DFT results

formula; symmetry; functional; volumetric mass density [g/cm³]; N(EF) [per eV per atom]
Hg2 Ho1; P6̄2m; PBEsol; 13.81; 0.30